{"formula": "Bi3Se3O2", "sg": "I4/mmm, No. 139", "case": "at 6 GPa", "xc": "r2SCAN+D3(BJ)", "a-axis length [Å]": 3.955, "lattice parameter c [Å]": 42.78, "D_calc [g/cm³]": 8.894, "mean NN distance [Å]": 2.457, "minimum first-shell distance around O [Å]": 2.335, "distance from oxygen to the furthest atom in its first coordination sphere [Å]": 2.337}
{"formula": "ScZrNO2", "sg": "Imma, No. 74", "xc": "r²SCAN", "orientationally averaged effective hole mass (harmonic average) [m₀]": 0.359, "median optical transition energy E_med [eV]": 5.210}